First-principles data

formula, space group, case, functional, remark, result
OH-terminated α-cristobalite SiO₂(101) with 4.9 single Si-OH groups per nm², -, "gain peak (mostly the bend of OH bonded to Hf and Si) in the infrared difference spectrum (after less before, reacting groups only, field normal to the surface, 20 cm-1 line width) of the step Ge-O-H* + HfCl4 → Ge-O-HfCl3* + HCl (earlier: GeCl4 binds at O-H and loses Cl as HCl, then H2O replaces the grafted group's Cl with OH, releasing HCl (three times)), lateral cell size 1.6 nm²", r²SCAN+rVV10, not checked against measurements; the product may have lower forms, increase in infrared intensity per cell (equivalent single line of the same height) 110 km/mol
wurtzite AlN, "P6₃mc, #186", "C-C pair (C_{N}–C_{N}), charge state +4, Cs symmetry", RPBE at r²SCAN's lattice, -, bond length r(C–C) in the defect center 1.277 Å
reactant-complex minimum on the gas-phase potential energy surface for the protolysis SnCl₄ + (CH₃)₃CNH₂ → Sn((CH₃)₃CNH)Cl₃ + HCl, -, singlet spin state, ωB97X-D3(BJ), -, d(Sn–Cl) for the bond broken by the reaction 2.33 Å; bond order (Mayer) of the Sn–Cl bond broken on going from reactants to products 0.93; d(H–N) for the bond broken by the reaction 1.02 Å; bond order (Mayer) of the H–N bond broken on going from reactants to products 0.95; r_Sn–N (bond formed during the reaction) 2.34 Å; Mayer bond order (MBO) of the Sn–N bond created during the reaction 0.47
TiAlN₂, "I4₁/amd, #141", "bound He–vacancy pair, with the vacancy on the N site,, He environment Ti_2Al_1N_3", PBEsol on rescaled r²SCAN geometries, not checked against measurements, "interstitial He–vacancy binding energy without zero-point correction (positive = attractive) 1.51 eV; energy released when the vacancy captures an interstitial He atom (positive if exothermic, with r²SCAN zero-point correction) 1.55 eV"
Co, "P6₃/mmc, #194", "under uniaxial tension along [101̄0], all other stress components relaxed", DFT (PBEsol), past the first instability in PBEsol, length of the most stretched Co–Co bond at 12.5% tensile strain 2.675 Å; length of the most stretched Co–Co bond at 15% tensile strain 2.721 Å; length of the most stretched Co–Co bond at 17.5% tensile strain 2.769 Å; length of the most stretched Co–Co bond at 20% tensile strain 2.817 Å; length of the most stretched Co–Co bond at 22.5% tensile strain 2.865 Å; length of the most stretched Co–Co bond at 25% tensile strain 2.913 Å
β-Ga₂O₃, "C2/m, #12", "Hf-Be pair (Hf_{Ga}–Be_{Ga}), charge +1, spin 1/2, on the Ga site with 4 O at a mean 1.84 Å and the Ga site with 6 O at a mean 2.00 Å, about C1 symmetry, nucleus: Ga with 6 O at 1.92 to 2.11 Å, 2.11 Å from the atom with the most spin", hybrid DFT (HSE06), -, ⁶⁹Ga quadrupole coupling constant 22.0 MHz; η_Q 0.22; integrated spin magnetization in the atom's Voronoi volume -0.006 electrons; s contribution to the site's PAW-sphere spin magnetisation -0.003 electrons; integrated p spin density inside the atomic PAW sphere -0.006 electrons; atomic d spin population ρ_d (PAW sphere) -0.001 electrons
gaseous Sc(OAc)2, -, name: bis(acetato)scandium, ωB97M-V//ωB97X-D3(BJ), not checked against measurements, adiabatic EA 0.02 eV
3R-MoS₂, -, "Pd dopant on a Mo site (Pd_{Mo}), optimal growth conditions for doping, Pd at -0.85 eV and Mo at -2.79 eV on a chemical-potential scale where the pure elements are 0", r²SCAN+rVV10 with HSE06 band edges, the defect may not keep this charge in a larger cell; not checked against measurements, defect formation energy at the valence band maximum (q = +2) 3.42 eV
silicon vacancy near the interface between SiO₂ and Si₀.₅Ge₀.₅(001) strained to the Si lattice, -, "depth 7.9 Å in Si₀.₅Ge₀.₅ from interface 1, site bonded to 2 Ge and 2 Si, E_F at VBM of Si₀.₅Ge₀.₅, relative to Si", DFT (r2SCAN), one site in one model; not checked against measurements, E^f (q = 0) 3.06 eV; E^f (q = -1) 3.08 eV; E^f (q = -2) 3.41 eV
"step SiClCH₃* → CH₃* + SiCl* on the tetragonal polymorph of MoSi₂, (110) facet, Mo/Si-terminated", -, -, optB88-vdW//rev-vdW-DF2, the same calculation in rev-vdW-DF2 missed its lab check, "E_TS − E_IS, with the adsorbed reactant as initial state 0.99 eV"
"CH₃NH* → CH₃N* + H*, Al/Cu-terminated η2-CuAl(001), axes b < c < a", -, -, r²SCAN+rVV10//rev-vdW-DF2, not checked against measurements, ΔE of reaction with adsorbates at infinite separation 0.87 eV
amorphous gallium-zinc oxide (1:2 Ga:Zn), -, "O atom (neighbours Zn at 1.89 Å (which has 3 O), Zn at 1.98 Å (4 O), Zn at 2.08 Å (4 O), Zn at 2.12 Å (4 O)), defect-free, melt-quenched sample 4, broadened by 1 eV, energy scale aligned to the experimental peak of ZnO", r²SCAN with a full core hole, such values missed their lab check; a learned potential made the glass, "O K-edge absorption onset at a cross section of 0.25 Mb 531.77 eV; intensity-weighted mean energy of the O K-edge absorption (528–548 eV) 538.71 eV; energy position of peak 1 of 4 in the O K-edge X-ray absorption near-edge structure 533.5 eV; photon energy of O K-edge absorption peak 2 of 4 537.0 eV; hν at O K-edge XAS peak 3 of 4 542.1 eV; E_peak (O K-edge XAS, peak 4 of 4) 544.4 eV"
α-quartz GeO₂, -, "P-Al pair (P_{Ge}–Al_{Ge}), q = 0", DFT (r2SCAN), -, "Bader charge of one O atom 2.9 Å from the defect center (lower value of the 2 types at that distance) -1.41 e; O QTAIM charge (single atom, 2.9 Å from the defect centre, higher-valued of 2 site types there) -1.25 e; Bader charge on a single Ge atom at 3.5 Å from the defect centre 2.53 e; Bader charge on a single Ge atom at 3.6 Å from the defect centre 2.51 e; Bader charge on a single Ge atom at 3.8 Å from the defect centre 2.54 e; Bader charge on a single Ge atom at 3.9 Å from the defect centre 2.52 e"
"P42/nmc tetragonal HfO₂, Sc on 6.25% of cation sites, compensating O vacancies on 1.56% of O sites", -, "Hf₃₀Sc₂O₆₃ SQS supercell, one configuration, matched to the polar phase's (001) plane at -2% biaxial strain, own lowest-energy orientation", DFT (LDA), the same calculation in r2SCAN+rVV10 missed its lab check, total energy difference with respect to the Pca2_1 ferroelectric film 34.2 meV per formula unit
amorphous InGaZnO_x (In/Ga/Zn molar ratio 2/1/3), -, "In atom (neighbours O at 2.06, 2.09, 2.21, 2.36 and 2.41 Å; H at 1.86 Å; nearest metal Zn at 3.11 Å; 1.86 Å from the defect) at interstitial H (charge -1; as H on metal; nearest metals In at 1.9 Å, In at 2.5 Å, In at 2.5 Å, Zn at 2.5 Å and Ga at 2.7 Å)", LAK on r²SCAN geometries, "such values missed their lab check, which had only other elements; a learned potential made the glass; usually not the lowest form at this charge", ¹¹⁵In NQCC (C_Q) 338 MHz; asymmetry parameter η of the electric field gradient tensor 0.51
pristine GaN(101̄0), -, "O atom (in HO2; bonded to O, and to Ga of the surface) of reacted H2O2 (split into HO2 (on Ga) and H (on N)), 1.01 nm⁻² coverage", PBEsol ΔSCF on r²SCAN+rVV10 geometries, "its lab check passed, but had no case like this; other products may be lower; less sure, as electrons probably drifted into a level that the hole pulls down", binding energy E_b of the oxygen 1s level with respect to the vacuum level of the surface without adsorbates (calibrated to one measured line) 536.82 eV